We ran DFT-PBEsol on Ba incorporated on the La sublattice (Ba_La) in lanthanum indate (space group P6_3/mmc) (1 in 6) and found that its total magnetic moment per cell is 0.992 μB and its highest spin magnetic moment among all atomic sites is 0.068 μB.